Compound; Case; Method; Remark; Result
atomic H adsorbed on Ru(10-15) precovered with 13.3 O per nm²; 1.35 nm² cell; RPBE//rev-vdW-DF2; "the same calculation in rev-vdW-DF2 missed its lab check on clean surfaces; the layer rearranges into a higher form than its reference, and a lower one may exist; the search may have missed a lower arrangement of the layer"; "formation energy relative to H₂(g) 0.54 eV; ΔE_ads relative to the clean surface (positive = weaker adsorption) 1.06 eV"
N_O defect in a-In-Ga-Zn-O with a cation ratio of In:Ga:Zn = 1:1:2; former O site (originally Zn/Zn/In/Zn neighbors at 1.93/2.01/2.08/2.11 Å), EF at CB edge, vs. 1/2 N₂ and 1/2 O₂; DD-PBE0; "a learned potential made the glass; not checked against measurements, and a related check on crystals missed; one site in one model"; "energy of formation for charge state +1 5.92 eV; energy of formation for charge state -1 3.70 eV"
F on O's site in amorphous Ga-Zn oxide (Ga:Zn = 2:1); at an O site originally bonded to Ga at 1.85 Å, Ga at 2.03 Å, Zn at 2.12 Å, Zn at 2.15 Å, Fermi level at the conduction band minimum, against ½F2 and ½O2; HSE06; "a learned potential made the glass; not checked against measurements; one site in one model; includes a lasting rearrangement of the glass"; energy of formation for charge state -1 0.56 eV
adsorbed Ta(NH₃)I on ε-TaN(101̄1) (N termination); -; r²SCAN+rVV10//rev-vdW-DF2; the same calculation in rev-vdW-DF2 missed its lab check; formation energy (reference phases: Ta(s), HI(g), NH₃(g), H₂(g)) -2.95 eV